First-principles data

When gaseous AuMe(CNMe)⁻ (doublet, anion of: methyl(methyl isocyanide)gold) is calculated with ωB97X-D3(BJ), the shortest Au-C distance (center to ligand) is 2.022 Å, the longest Au-C distance (center to ligand) is 2.089 Å and the C-Au-C angle is 178 degrees.